Task: estimate the r²SCAN result for an Y substitutional on Zr (Y$_{Zr}$) in SrZrP$_{2}$O$_{8}$ (space group P-1) (1 in every 4 substituted).
Answer: net spin magnetisation per cell 1 μ_B and maximum local spin moment 0.307 μ_B

Task: estimate the DFT-LDA result for a neutral Cu interstitial (Cu$_{i}$) in PbB$_{2}$O$_{3}$F$_{2}$ (space group P31m) (24 atoms per supercell) (remark: doubtful).
Answer: net spin magnetisation per cell 0.218 μ_B and maximum local spin moment 0.021 μ_B

Q: What does optPBE-vdW give for Pt substituting for Co (next to 7 Co, 6 Ge and 1 Ni) in Co5Ni2Ge4 (space group P3m1) (1 in 15) (remark: doubtful)?
A: The net spin magnetisation per cell is 9.263 μ_B.

Task: estimate the GGA-PBEsol result for a neutral Ce-site vacancy (V$_{Ce}$) in Ce$_{2}$InGe$_{2}$ (space group P4/mbm) (30 atoms per supercell) (remark: doubtful).
Answer: net spin magnetisation per cell 7.182 μ_B